At the PBEsol at r2SCAN's lattice level, a nearest-neighbor C_{Si}–O_{C} pair in 4H-silicon carbide (P6₃mc, no. 186) (4H host, defect with charge 0 and Cs point-group symmetry) shows an average C–C bond length over 3 bonds to the defect C of 1.575 Å and a mean separation of the defect's oxygen atom from 3 neighbouring silicon atoms of 1.844 Å.